Within HSE06 on r2SCAN geometries, a Ga atom (bonded to 4 O at 1.83 to 2.01 Å) in amorphous In-Ga-Zn oxide (In:Ga:Zn = 1:4:1) (defect-free, quenched sample 7) (remark: such values missed their lab check; a learned potential made the glass; the sign means little, as η is near 1) is found to have a gallium-71 quadrupolar coupling C_Q of 26.2 MHz.
Within LAK on r2SCAN geometries, a Ga atom (bonded to 5 O; to 4 O without the defect; 2.47 Å from the defect) at interstitial H (charge +1; as a hydroxyl; nearest metals Ga at 2.5 Å, Ga at 2.6 Å, In at 2.8 Å, Ga at 2.8 Å and In at 2.9 Å) in amorphous InGaO_x (In/Ga = 1/5) (remark: such values missed their lab check; a learned potential made the glass) is found to have a gallium-71 quadrupolar coupling C_Q of -24.3 MHz.
A Ga atom (bonded to 4 O; 3.36 Å from the defect) at interstitial H (charge -1; as H on metal; nearest metals Ga at 1.5 Å, In at 2.3 Å, Ga at 3.4 Å, Ga at 3.7 Å and Zn at 3.8 Å) in amorphous indium gallium zinc oxide with an atomic ratio of In:Ga:Zn = 3:2:1 was studied in HSE06 on r2SCAN geometries (remark: such values missed their lab check; a learned potential made the glass; usually not the lowest form at this charge; includes a lasting rearrangement of the glass; the sign means little, as η is near 1), where its gallium-71 quadrupolar coupling C_Q equals 23.3 MHz.
A Ga atom (bonded to 4 O at 1.79 to 1.91 Å) (the higher in coupling of 2 such) in amorphous GaZnO_x (Ga/Zn = 2/1) (defect-free, quenched sample 7) was studied in HSE06 on r2SCAN geometries (remark: such values missed their lab check; a learned potential made the glass), where its gallium-71 quadrupolar coupling C_Q equals 19.8 MHz.
A Ga atom (bonded to 5 O; 2.44 Å from the defect) at an O vacancy (charge +2; the missing O was bonded to 1 In and 2 Ga; nearest metals In at 2.4 Å, Ga at 2.4 Å, Zn at 2.7 Å, Zn at 2.8 Å and Zn at 3.0 Å) in amorphous indium gallium zinc oxide with an atomic ratio of In:Ga:Zn = 1:2:1 was studied in HSE06 on r2SCAN geometries (remark: such values missed their lab check; a learned potential made the glass), where its gallium-71 quadrupolar coupling C_Q equals -39.1 MHz.
A Ga atom (bonded to 4 O and 1 H; to 4 O without the defect; 1.84 Å from the defect) at an O vacancy holding two H (charge 0; as two H on metals; the missing O was bonded to 3 Ga; nearest metals Ga at 1.9 Å, Ga at 2.3 Å, Ga at 2.7 Å, Ga at 3.0 Å and Ga at 3.3 Å) in amorphous InGaO_x (In/Ga = 1/2) was studied in LAK on r2SCAN geometries (remark: such values missed their lab check; a learned potential made the glass; includes a lasting rearrangement of the glass), where its gallium-71 quadrupolar coupling C_Q equals 21.5 MHz.
Within HSE06 on r2SCAN geometries, a Ga atom (bonded to 4 O; 3.97 Å from the defect) at interstitial H (charge -1; as a hydroxyl; nearest metals Zn at 2.5 Å, Ga at 2.5 Å, Zn at 2.6 Å, Ga at 2.7 Å and Zn at 2.8 Å) in amorphous In-Ga-Zn oxide (In:Ga:Zn = 1:1:2) (remark: such values missed their lab check; a learned potential made the glass; metals trap two of the electrons, and in HSE06 such forms are almost never as stable as charge +1; includes a lasting rearrangement of the glass) is found to have a gallium-71 quadrupolar coupling C_Q of 13.7 MHz.
Within r2SCAN, a Ga atom (bonded to 5 O; 3.47 Å from the defect) at an O vacancy with one H 2.0 Å away (charge -1; as H on metal; the missing O was bonded to 3 Ga; the metals nearest to the vacant site are Ga at 1.2 Å, Ga at 1.5 Å, Ga at 2.9 Å, Ga at 3.3 Å and Ga at 3.5 Å) in amorphous Ga-Zn oxide (Ga:Zn = 5:1) (remark: such values missed their lab check; a learned potential made the glass; metals trap two of the electrons; includes a lasting rearrangement of the glass) is found to have a gallium-71 quadrupolar coupling C_Q of 11.7 MHz and a η (EFG) of 0.71.
A Ga atom (bonded to 5 O; 2.81 Å from the defect) at interstitial H (charge -1; as a hydroxyl; nearest metals Ga at 2.4 Å, Ga at 2.5 Å, Ga at 2.7 Å, Ga at 2.7 Å and Ga at 2.8 Å) in am-Ga2O3 was studied in HSE06 on r2SCAN geometries (remark: such values missed their lab check; a learned potential made the glass; metals trap two of the electrons), where its gallium-71 quadrupolar coupling C_Q equals 20.5 MHz.
A Ga atom (neighbours O at 1.88, 1.88, 1.89 and 1.95 Å; nearest metal Zn at 3.02 Å; 2.27 Å from the defect) at an O vacancy (charge +2; the missing O was bonded to 1 Ga and 2 Zn; nearest metals Ga at 2.3 Å, Zn at 2.4 Å, Zn at 2.9 Å, Ga at 2.9 Å and Ga at 3.1 Å) in amorphous GaZnO_x (Ga/Zn = 1/1) was studied in r2SCAN (remark: such values missed their lab check; a learned potential made the glass), where its gallium-71 quadrupolar coupling C_Q equals 57.4 MHz and its η (EFG) equals 0.11.
Within LAK on r2SCAN geometries, a Ga atom (bonded to 5 O; 3.95 Å from the defect) at interstitial H (charge -1; as a hydroxyl; nearest metals Ga at 2.3 Å, Zn at 2.5 Å, In at 2.6 Å, Ga at 3.1 Å and In at 3.1 Å) in amorphous indium gallium zinc oxide with an atomic ratio of In:Ga:Zn = 2:3:1 (remark: such values missed their lab check; a learned potential made the glass; metals trap two of the electrons, and in HSE06 such forms are almost never as stable as charge +1; includes a lasting rearrangement of the glass) is found to have a gallium-71 quadrupolar coupling C_Q of 12.9 MHz.